DFT results

compound  symmetry  functional  computed lowest unoccupied minus highest occupied band energy on the Brillouin-zone sampling grid (can exceed the band gap, 0 if smaller than 0.1 eV) [eV]
Rb2NiSn2O6  C2221  PBE+U  1.47
KV6O15F  Amm2, #38  PBE+U  0.00
LaNi6Sn6  P6/mmm, #191  PBE  0.00
V10Ge3Si3  Fmm2, #42  PBE  0.00